Calculated properties

crystal & symmetry & case & method & net magnetization [Bohr magnetons per atom] \\
\hline
Mo1 Nb1 O5 & Amm2, No. 38 & - & LAK & 0.13 \\
Fe7 La3 Si2 & P6₃/mmc, No. 194 & - & PBE & 0.00 \\
Mn1 Te1 & Cmcm, No. 63 & - & r²SCAN & 0.00 \\
stannite-type Cu₂FeSnSe₄ & - & - & PBE & 0.47 \\
Co1 Cu2 Ni1 & Pmm2, No. 25 & under uniaxial strain of +1% in the [001] direction & r²SCAN & 0.58 \\
Co3 Li4 O8 Ta1 & R3̄m, No. 166 & - & LAK & 0.62 \\
CoCu & P-6m2 & +2.25% biaxial strain in the (10-10) plane & PBEsol & 0.79 \\
S4 V1 W1 & P6̄m2, No. 187 & - & HSEsol & 0.16 \\
Rh & Fd3̄m, No. 227 & - & r²SCAN & 1.00 \\
Fe3 Ni5 Zn2 & P4/mmm, No. 123 & - & PBE & 1.01 \\
As1 Cr1 O4 & I4̄, No. 82 & constrained to the AlAsO₄ lattice & optB86b-vdW+U & 0.50 \\
Al1 Co1 & Cm, No. 8 & - & LDA & 0.01 \\
Cl4 Cu1 Rb2 & Cmce, No. 64 & +2% isotropic strain within the (001) plane & vdW-DF-cx & 0.13 \\
Li2VSe2 & P-4m2 & +6.75% shear strain between [001] and [100] & PBEsol & 0.60 \\
Co1 K1 O2 & Cmme, No. 67 & +2% isotropic strain within the (110) plane & PBEsol & 0.00 \\
O2 S1 V2 & I4₁md, No. 109 & - & PBEsol & 0.44 \\
Fe3 La4 Mn1 Si4 & P4̄m2, No. 115 & +1.5% isotropic strain within the (110) plane & PBEsol & 0.13 \\
SrCaHfRuO6 & I-4 & - & PBEsol & 0.20 \\
B6 Co4 O13 & I4̄3m, No. 217 & - & PBE+U & 0.00 \\
Co1 Si2 Ti1 Zr1 & I4̄m2, No. 119 & - & SCAN & 0.34 \\
O4 Ti1 V1 & Cmmm, No. 65 & +1.6% isotropic strain within the (100) plane & PBE & 0.17 \\
Co3 Cu3 Fe1 Nb1 & P4̄m2, No. 115 & - & LDA & 0.56 \\
Sr2CoVO6 & Cm & - & PBE+U & 0.40 \\
CoF3 & R-3c & +1.8% shear strain between [11-20] and [0001] & PBE & 0.54 \\